Task: estimate the PBEsol result for HfTiSi₆O₁₆ in C2.
Answer: E_mix (ref. TiSi₃O₈ and HfSi₃O₈, both C2) -0.778 meV/atom